DFT results

H at a subsurface interstitial site of Pd(111), most favorable subsurface site in the top 2.15 Å for the most weakly adsorbed atom at a coverage of 15.1 H atoms per nm² (9 per supercell), the rest left on the surface
functional: rev-vdW-DF2
signed vertical distance of H above the clean slab's top atoms: -1.22 Å
shortest d(H–Pd): 1.91 Å
distance d_H–H to the nearest neighbouring H of the overlayer: 3.50 Å
Bader charge on H: -0.02 e

subsurface interstitial H under the Ni/Si-terminated NiSi(010) surface, axes b < a < c, the most weakly bound atom of an adsorbed layer of 10.4 H atoms/nm² (6 per cell), with the others left on the surface, most stable site 2.15 to 4.3 Å deep
functional: rev-vdW-DF2
signed vertical distance of H above the clean slab's top atoms: -3.27 Å
shortest d(H–Ni): 1.65 Å
shortest d(H–Si): 1.91 Å
distance d_H–H to the nearest neighbouring H of the overlayer: 4.89 Å
Bader charge on H: -0.25 e